Simulation summary

At the HSE06@PBE level, a neutral tellurium-site vacancy (V_Te) (next to 1 Mo and 2 W) in monoclinic WMo3Se3S3Te2 (Pm, no. 6) (calculated in a cell of 24 atoms) shows a computed maximum bandgap in the neighbourhood of the Fermi energy of 0.921 eV and a computed gap between the highest occupied and lowest unoccupied levels of 0.921 eV.
According to r2SCAN+D3(BJ), a sheet of rhombohedral Bi2Se3 (R-3m) (1 layer) has a heat of formation of -0.38 eV per atom.
According to PBEsol, oxygen replacing nitrogen (O_N) in gamma-Ge3N4 (substitution level 1/16) has a unit cell dimension a of 8.267 angstrom, a mean distance between the dopant and its 4 nearest neighbours of 2.065 angstrom and an atomic volume change ΔΩ/Ω0 of 1.314 %.
At the PBE+D3(BJ) level, a neutral gallium self-interstitial (Ga_i) in tetragonal Ga2S2Te (I4_1md, no. 109) (30-atom supercell, referenced to the pure elements) shows a formation energy E_f of 1.83 eV.